| Crystal | Space group | Case | Theory | Remark | Ionisation energy [eV] |
|---|---|---|---|---|---|
| Cs2PdBi2 | Cmcm | (010) surface, 7.6 Å film | DFT (r2SCAN) | - | 2.5 |
| (11-20)-oriented Hg2Cd3S2Te3 surface | R3m | 8.8 Å thick film | DFT (r2SCAN) | - | 5.6 |
| (010)-oriented BiSc2SbO8 surface | Cmmm | 3.5 Å thick film | HISS | - | 8.0 |
| (010)-oriented Zn2Hg2STe3 surface | Cm | 4.3 Å thick film | DFT (PBEsol) | - | 5.6 |
| PtHf3S8 | - | neutral S monovacancy (site 1 of 4) in a sheet, 36-atom supercell | DFT (r2SCAN) | - | 6.3 |
| K2PuCl6 | C2/m | (110) surface, 17.6 Å film | DFT (PBEsol) | - | 5.7 |
| Ga4Se3S | Cm | two-dimensional structure, 2 monolayers | r2SCAN+D3(BJ) | doubtful | 5.9 |
| YLF (YLiF4) | - | (101) slab, 9.3 Å thick film | BEEF-vdW | doubtful: the cell's symmetry or starting geometry may have kept it from a lower structure | 8.3 |